First-principles data

r²SCAN+U+rVV10 run on CsTlFe2Br8 in P-1 finished: formation enthalpy = -0.94 eV per atom
r²SCAN run on Ni₄InSb in Cmcm, orthorhombic finished: reflectance at a wavelength of 450 nm = 48 %, reflectance at a wavelength of 550 nm = 56 %, reflectance at a wavelength of 633 nm = 62 %, reflectance at a wavelength of 650 nm = 63 %
r²SCAN+U run on MnSiO3 in I41/a finished: Pugh ratio (K/G) = 2.26, longitudinal wave velocity = 7.86 km/s, vt = 4.14 km/s, average acoustic velocity = 4.63 km/s, θD = 638 K, minimal lattice thermal conductivity (k_min) = 1.9 W/m·K
r²SCAN run on Mg₃Al₅ in P6₃/mmc, hexagonal finished: product of resistivity and electron mean free path along the least favourable axis = 15.8 ×10⁻¹⁶ Ω m²
r²SCAN+U run on CaCrSi₂O₆ in C2/c, monoclinic finished: net magnetic moment μ = 0.00 μ_B/atom
HSE06 run on BaZr(AsO₄)₂ in P3̄, trigonal finished: theoretical direct gap Eg^dir = 6.17 eV, theoretical band gap including spin-orbit coupling = 6.06 eV
r²SCAN shifted to the HSE06 gap run on Sr₂PaNpO₈ in P2/m, monoclinic finished: refractive index at 589 nm at 28° to the c axis = 2.18, refractive index at 589 nm for light polarized at 35° to a = 2.40, n (E ∥ b, λ = 589 nm) = 2.57
r²SCAN run on Sr2CaAu4Zn3 in P-4m2 finished: number of electrons in occupied 5d states per Au atom = 9.8, EF-referenced center of mass of the occupied Au 5d partial DOS = -4.78 eV, number of electrons in occupied 3d states per Zn atom = 10, EF-referenced center of mass of the occupied Zn 3d partial DOS = -7.48 eV
r²SCAN+rVV10 shifted to the HSE06 gap run on C13H12Cl2N4OPb in P-1 finished: long-wavelength index of refraction = 1.91, ε∞ = 3.63, n at 589 nm = 1.99, Δn(λ → ∞) = 0.437, Δn(589 nm) = 0.538, νd = 13
HSE06 run on WTe₃ in P2₁/c, monoclinic finished: theoretical direct gap Eg^dir = 0.21 eV, theoretical band gap including spin-orbit coupling = 0.22 eV, theoretical lowest direct bandgap including spin-orbit interaction = 0.22 eV
r²SCAN+rVV10 run on CaLaAgTe2Se in Cmcm finished: occupied Te 5s band center relative to the valence band maximum = -10.55 eV, number of electrons in occupied 5p states per Te atom = 4.8, occupied Te 5p band center relative to the valence band maximum = -2.02 eV, number of electrons in occupied 4p states per Se atom = 5.0, occupied Se 4p band center relative to the valence band maximum = -2.78 eV
r²SCAN run on Zr₂NiSi in P2₁/m, monoclinic finished: volume = 17.5 Å³/atom
r²SCAN+rVV10 run on Ta₂PtS₆ in C2/m, monoclinic finished: theoretical band gap including spin-orbit coupling = 0.00 eV
r²SCAN+rVV10 run on COS in R3m, rhombohedral finished: valence-band separation Ev1 − Ev2 = 0.34 eV
r²SCAN run on Mg₂FeCoGe₂ in Ibam, orthorhombic finished: second-order elastic constant C11 = 144 GPa, second-order elastic constant C12 = 50.1 GPa, second-order elastic constant C13 = 34.0 GPa, second-order elastic constant C22 = 154 GPa, second-order elastic constant C23 = 55.4 GPa, second-order elastic constant C33 = 164 GPa
r²SCAN run on Ta₄VGe₃ in I4/mcm, tetragonal finished: net magnetic moment μ = 0.00 μ_B/atom
r²SCAN+rVV10 run on Tl2Te3 in Cc finished: me* (DOS) = 0.98 m₀, 300 K effective density of conduction-band states NC = 2.4e+19 cm⁻³, energy distance from the lowest conduction band to the next = 0.47 eV, hole effective mass mh* = 0.41 m₀, density of states effective mass of holes = 0.72 m₀, Nv at room temperature = 1.5e+19 cm⁻³
HSE06 run on Ba₆N₃HBr₂ in P3̄m1, trigonal finished: theoretical direct gap Eg^dir = 1.97 eV, theoretical band gap including spin-orbit coupling = 1.93 eV
r²SCAN run on Sc3RuRh2Ga3 in P-62m finished: formation enthalpy = -0.82 eV per atom
HSE06 run on PbMn₃Br₈ in R3̄m, rhombohedral finished: maximum absolute local magnetic moment on Mn (atomic-sphere integration) = 4.59 Bohr magnetons
r²SCAN run on ZrNiIrIn in F4̄3m, cubic finished: shear modulus = 56.2 GPa, elastic modulus (E) = 153 GPa, Poisson ratio = 0.36, ρ = 11.5 g/cm3, bulk modulus under hydrostatic loading = 179 GPa, universal anisotropy index (5G_V/GR + KV/KR − 6) = 2.2
r²SCAN run on LaRh₃Ge₂ in Imma, orthorhombic finished: ratio of absorption cross-section to particle volume for a small sphere suspended in water at wavelengths of 400 to 700 nm = 16 μm²/μm³, ratio of absorption cross-section to particle volume for a small sphere suspended in water at wavelengths of 700 to 1350 nm = 4.3 μm²/μm³
r²SCAN+rVV10 shifted to the HSE06 gap run on C₁₂H₁₄N₄NiO₆ in P1̄, triclinic finished: absorption threshold for vertical transitions at α = 1 μm⁻¹ = 3.97 eV, theoretical E_onset − Eg = 0.54 eV, absorption threshold for vertical transitions at α = 10 μm⁻¹ = 5.24 eV, linear absorption coefficient (direct transitions, 589 nm) = 0.00 per μm, ideal PCE at 0.5 μm absorber thickness (direct transitions only) = 0.2 %
r²SCAN run on La6Co13Pb in I4/mcm finished: number of electrons in occupied 6s states per Pb atom = 1.4, EF-referenced center of mass of the occupied Pb 6s partial DOS = -8.54 eV, number of electrons in occupied 6p states per Pb atom = 3.0, EF-referenced center of mass of the occupied Pb 6p partial DOS = -1.67 eV
r²SCAN run on Ru in Fmm2, orthorhombic finished: real part ε1 of the complex permittivity for 633 nm light = -18, imaginary part of the dielectric function at 633 nm = 66
r²SCAN+rVV10 run on CaIn₂Te₄ in I4̄, tetragonal finished: valence-band separation Ev1 − Ev2 = 0.09 eV
r²SCAN+U shifted to the HSE06 gap run on NiCr₂V₃(PO₄)₆ in P1, triclinic finished: refractive index for 589 nm light polarised at an angle of 54° to the b-axis = 1.74, refractive index at 589 nm for light polarized at 53° to a = 1.82, refractive index at 589 nm at 34° to the c axis = 2.05
r²SCAN run on Sr₃Zn₃Al in C2/m, monoclinic finished: Bader volume averaged over Sr sites = 23.2 Å3, Bader volume averaged over Zn sites = 34.4 Å3, Bader volume averaged over Al sites = 25.2 Å3
r²SCAN+U run on K4MnO4 in P-1 finished: Nv at room temperature = 6.3e+20 cm⁻³, energy offset ΔE to the next same-spin valence band = 0.01 eV, splitting between the highest spin-up and highest spin-down valence states = 1.59 eV
r²SCAN run on Ag2AuBi in P4/mmm finished: N(EF) with SOC = 0.32 per eV per atom
r²SCAN run on Pd4P in I41/a finished: ε″ (interband, 3 eV) = 10, ε″ (interband, 5 eV) = 6.0
HSE06 run on Fr2NaCeBr6 in Fm-3m finished: maximum absolute local magnetic moment on Ce (atomic-sphere integration) = 0.99 Bohr magnetons